Simulation summary

bare TiN(100) slab, reaction MoO2Cl2 → MoO2Cl* + Cl* at a full inhibitor layer of 1,2-ethanedithiol (bound by ethanedithiol → C2H5S2* + ½ H2; 3.4 per nm²), less one molecule per cell,, 1.78 nm² cell by rev-vdW-DF2//r2SCAN+rVV10 (remark: not checked against measurements; an unconfirmed saddle; the reference layer relaxed to a lower form) => TS energy relative to separated reactants -1.84 eV, activation energy from the adsorbed state 0.72 eV, change in transition-state energy due to the inhibitor (inhibited − uninhibited, most favorable site on each) 1.41 eV
clean (0001) facet of Ru, reaction [C2H5S]* + Ru(tmm)(CO)3 → [C2H5S]Ru(tmm)(CO)2* + CO (Ru(tmm)(CO)3 = tricarbonyl(trimethylenemethane)ruthenium) at a full inhibitor layer of diethyl sulfide (bound by Et2S → C2H5S* + C2H5*; 2.5 per nm²), 1.57 nm² cell, gas at 10 Pa by transition-state theory on r2SCAN+rVV10 (remark: not checked against measurements; an unconfirmed saddle; with estimated vibrations) => log10 A (s⁻¹), reaction from the adsorbed state, 250 °C 12.5, base-10 logarithm of the unimolecular rate constant from the adsorbed state in s⁻¹ at 250 °C 2.7
amorphous SiO2 with 4.1×10¹⁴ OH/cm², reaction O-[C6H15Si]* + Ru(EtCp)2 → O-Ru(EtCp)* + [C6H15Si]EtCp (Ru(EtCp)2 = bis(ethylcyclopentadienyl)ruthenium) at a full inhibitor layer of (tert-butyl)(dimethylamino)dimethylsilane (bound by SiMe2(tBu)(NMe2) + H* → SiC6H15* + C2H7N; 2.1 per nm²), 1.45 nm² cell, gas at 10 Pa by transition-state theory on ωB97M-V//r2SCAN+rVV10 (remark: not checked against measurements; from a constrained structure, not a true saddle; one patch of a glass that a learned potential made; the final products' energy is unknown; the slab has a lower form; with estimated vibrations) => log₁₀ of the net reaction rate per surface site (s⁻¹) at 150 °C, side reactions ignored -68.8, log₁₀ of the net reaction rate per surface site (s⁻¹) at 250 °C, side reactions ignored -56.3, log₁₀ of the net reaction rate per surface site (s⁻¹) at 350 °C, side reactions ignored -47.8
clean (110) facet of W, reaction [C4H9S]* + Mo(C6H6)2 → [C4H9S]Mo(C6H6)* + C6H6 at a full inhibitor layer of butanethiol (bound by BuSH → C4H9S* + ½ H2; 6.1 per nm²), less one molecule per cell,, 1.48 nm² cell, gas at 10 Pa by transition-state theory on r2SCAN+rVV10 (remark: not checked against measurements; from a constrained structure, not a true saddle; the reference layer relaxed to a lower form; the top is only an upper limit; the top may be a constrained point on the way into the layer; with estimated vibrations) => log10 A (s⁻¹), reaction from the adsorbed state, 250 °C 11.9, base-10 logarithm of the unimolecular rate constant from the adsorbed state in s⁻¹ at 250 °C -22.5
amorphous HfO2 with 6.7 OH per nm², tris(methylcyclopentadienyl)yttrium adsorbed on a full inhibitor layer of (dimethylamino)trimethylsilane (bound by SiMe3(NMe2) + H* → SiC3H9* + C2H7N; 2.5 per nm²), less one molecule per cell,, 1.19 nm² cell by transition-state theory on optB88-vdW//r2SCAN+rVV10 (remark: not checked against measurements; one patch of a glass that a learned potential made; with estimated vibrations) => Ea(molecular desorption, 250 °C) in the Arrhenius rate law 1.25 eV, 150 °C rate constant for desorption as the intact molecule, as log10(k/s⁻¹) 3.4, 250 °C rate constant for desorption as the intact molecule, as log10(k/s⁻¹) 6.2, 350 °C rate constant for desorption as the intact molecule, as log10(k/s⁻¹) 8.1
clean (111) facet of Cu, reaction C2F3O2* + H2 → CF3COOH + H* at a full inhibitor layer of CF3COOH (bound by CF3COOH → C2O2F3* + ½ H2; 6.1 per nm²), 1.48 nm² cell, gas at 10 Pa by transition-state theory on optB88-vdW//r2SCAN+rVV10 (remark: r2SCAN+rVV10 missed its lab check on layers' densities and losses) => log₁₀ of the net reaction rate per surface site (s⁻¹) at 150 °C, side reactions ignored -6.7, log₁₀ of the net reaction rate per surface site (s⁻¹) at 250 °C, side reactions ignored -4.9, log₁₀ of the net reaction rate per surface site (s⁻¹) at 350 °C, side reactions ignored -3.7, log₁₀ of the net reaction rate per surface site (s⁻¹) at 450 °C, side reactions ignored -2.8